{"formula": "Ti5Fe4Ni", "sg": "P4/mmm", "xc": "r2SCAN", "calculated energy gap [eV]": 0.00}
{"formula": "Ag3Ca4Ga", "sg": "P4/mmm", "xc": "r2SCAN", "calculated energy gap [eV]": 0.00}
{"formula": "C18H15N3O", "sg": "P2_1", "xc": "HSE06", "calculated energy gap [eV]": 3.83}
{"formula": "C6H5Cu2N5", "sg": "P21/c", "xc": "HSE06", "calculated energy gap [eV]": 3.00}
{"formula": "LiAgZnF6", "sg": "P42nm", "xc": "HSE06", "calculated energy gap [eV]": 2.76}
{"formula": "InRh2Te3", "sg": "P-3m1", "xc": "HSE06", "calculated energy gap [eV]": 0.00}
{"formula": "CaPd3Sb4Sr2", "sg": "P-4m2", "xc": "HSE06", "calculated energy gap [eV]": 0.00}
{"formula": "AuPt2Rh", "sg": "R-3m", "xc": "HSE06", "calculated energy gap [eV]": 0.00}